DFT results

PBE predicts that ordered Ga$_{1.5}$Al$_{0.5}$O$_{3}$ (Cm) has an average volume per atom of 10.6 Å³/atom.